DFT results

Within r2SCAN+rVV10, initially clean, siloxane-terminated α-quartz SiO2(0001) with 1.4 O/nm² replaced by Cl (2 Cl per O) (A = 1.44 nm² per surface cell) (remark: a rebuilt layer, which a real surface needn't reach; from a provisional projection) is found to have a bond-averaged ICOHP before surface treatment for the retained back bonds to oxygen of a raised surface silicon atom binding 1 added Cl of -9.12 eV and a mean ICOHP of unbroken Si–O backbonds after surface modification (lifted surface Si bound to 1 added Cl) of -8.67 eV.